## reaction AlH3(N(CH3)3)* → AlH2(N(CH3)3)* + H* on Rh(111) precovered with 1.3 hfac per nm², 1.57 nm² cell, hfac: hexafluoroacetylacetonate
r²SCAN+rVV10//rev-vdW-DF2 results
remark: the same calculation in rev-vdW-DF2 missed its lab check on clean surfaces' barriers; it may split as it lands; the slab's lower magnetic state isn't used
Ea from the adsorbed reactant: 0.07 eV

## reaction Al(N(CH3)2)2(Me-amd)* → Al(N(CH3)2)2* + Me-amd* on Al-terminated NiAl(100), Me-amd: N,N'-dimethylacetamidinate
rev-vdW-DF2 results
remark: this method missed its lab check; the barrier may be far too high, as the path may not begin at the reactant's lowest pose
Ea from the adsorbed reactant: 0.69 eV
transition-state energy relative to the gas-phase reactant: -3.34 eV

## reaction Ni(CH3NC(CH3)NCH2)(Me-amd)* → Ni(Me-amd)* + CH3NC(CH3)NCH2* on Ni/Si-terminated NiSi(010) (axes b < a < c), Me-amd: N,N'-dimethylacetamidinate
optB88-vdW//rev-vdW-DF2 results
remark: the same calculation in rev-vdW-DF2 missed its lab check; the surface itself rearranges; the path may rise further; only an estimate, as no saddle converged
Ea from the adsorbed reactant: 0.06 eV

## dissociation step H₂(a) → 2 H(a) over Mo(110) with an acac surface density of 2.3 nm⁻², 1.75 nm² cell, acac: acetylacetonate
RPBE//rev-vdW-DF2 results
remark: the layer has a lower arrangement that the search missed
Ea from the adsorbed reactant: 0.02 eV
activation barrier for the back reaction starting from separately adsorbed products: 0.76 eV
transition-state energy relative to the gas-phase reactant: -0.05 eV

## H-elimination step cyclo[CH₂CH₂CH₂CHCH]* → cyclo[CH₂CH₂CHCHCH]* + H* on an Ir(100) slab
r²SCAN+rVV10//rev-vdW-DF2 results
remark: the same calculation in rev-vdW-DF2 missed its lab check
Ea from the adsorbed reactant: 0.34 eV
transition-state energy relative to the gas-phase reactant: -1.81 eV

## the reaction RuCp2* → Ru(cyclo[CCHCHCHCH])(Cp)* + H* on Al-terminated RuAl(100) precovered with 22.3 Ru per nm², 1.61 nm² cell
rev-vdW-DF2 results
remark: this method missed its lab check on clean surfaces' barriers; an adsorbate's ring lies on the surface, and has nearly left its metal; it may split as it lands; the program warned about an electronic state; the search may have missed a lower arrangement of the layer
Ea from the adsorbed reactant: 1.03 eV

## N₂O(ads) → N₂(ads) + O(ads) on the Pt(111) surface
rev-vdW-DF2 results
remark: this method missed its lab check
Ea from the adsorbed reactant: 0.43 eV
transition-state energy relative to the gas-phase reactant: 0.23 eV

## cleavage of hydrogen from surface-bound CHCHNH, with CHCHN and H both staying adsorbed, on Ni₂Al₃(101̄1) terminated by aluminum
RPBE//rev-vdW-DF2 results
Ea from the adsorbed reactant: 1.90 eV

## surface reaction Si₃H₈(a) → SiH₃SiH₂(a) + SiH₃(a) on Si-terminated Mo₃Si(110) with F preadsorbed at 14.8 atoms nm⁻², A = 1.35 nm²
r²SCAN+rVV10//rev-vdW-DF2 results
remark: the same calculation in rev-vdW-DF2 missed its lab check on clean surfaces' barriers; the surface itself rearranges; the layer rearranges into a lower form than its reference; it may split as it lands; the layer has a lower arrangement that the search missed; counts from the reactant's rearranged layer; the top may be too high, as its layer is in a higher form than the reactant's; may include a further rebuilding of the surface; the barrier may be too low, as DFT didn't follow the whole path; an earlier saddle may be higher
Ea from the adsorbed reactant: 2.99 eV

## reaction Al(CH3)3* → Al(CH3)2* + CH3* on Al-terminated γ-TiAl(110) precovered with 8.8 CH3 per nm², A = 1.37 nm²
optB88-vdW//rev-vdW-DF2 results
remark: the same calculation in rev-vdW-DF2 missed its lab check on clean surfaces' barriers; the surface itself rearranges; an adsorbed state may be short-lived; it may split as it lands; the layer has a lower arrangement that the search missed; the saddle has no imaginary mode on a rigid slab; the layer rearranges into a higher form than its reference, and a lower one may exist; the search may have missed a lower arrangement of the layer; may include a further rebuilding of the surface; the layer is metastable
Ea from the adsorbed reactant: 2.50 eV

## reaction Mo(N(CH3)2)4* → Mo(N(CH3)2)3* + N(CH3)2* on Si-terminated tetragonal MoSi2(112) precovered with 4.8 H per nm², A = 1.65 nm²
RPBE//rev-vdW-DF2 results
remark: the saddle has no imaginary mode on a rigid slab; the surface itself rearranges
Ea from the adsorbed reactant: 0.40 eV

## reaction HCl* → Cl* + H* on Ru/Si-terminated CsCl-type RuSi(110) precovered with 3.1 Cl per nm², A = 0.97 nm²
RPBE//rev-vdW-DF2 results
remark: an adsorbed state may be short-lived; the reactant is unbound in this method, so this means little
Ea from the adsorbed reactant: 0.07 eV

## the reaction Si3H8* → SiH3SiH2SiH2* + H* on Co/Si-terminated CoSi(100) precovered with 1.9 (EtCp) per nm², 1.56 nm² cell
RPBE//rev-vdW-DF2 results
remark: it may split as it lands; the barrier may be too low, as DFT didn't follow the whole path
Ea from the adsorbed reactant: 0.11 eV

## the reaction Al(N(CH3)2)2(dmap)* → Al(N(CH3)2)(dmap)* + N(CH3)2* on Al/Cu-terminated η2-CuAl(001) (axes b < c < a), dmap: 1-dimethylamino-2-propoxide
RPBE//rev-vdW-DF2 results
Ea from the adsorbed reactant: 0.86 eV
transition-state energy relative to the gas-phase reactant: -0.04 eV

## bond scission in SiH₃N(CH₃)₂* giving N(CH₃)₂* and SiH₃* on the Si-terminated (101̄2) facet of TaSi₂ bearing 11.8 Si adatoms per nm², A = 1.53 nm²
optB88-vdW//rev-vdW-DF2 results
remark: the same calculation in rev-vdW-DF2 missed its lab check on clean surfaces' barriers
Ea from the adsorbed reactant: 0.54 eV
activation barrier for the back reaction starting from separately adsorbed products: 1.20 eV
transition-state energy relative to the gas-phase reactant: -0.55 eV

## Hf(NH₂)F₂* dissociation into HfF₂* and NH₂* on the Hf/N-terminated HfN(100) surface
RPBE//rev-vdW-DF2 results
Ea from the adsorbed reactant: 1.26 eV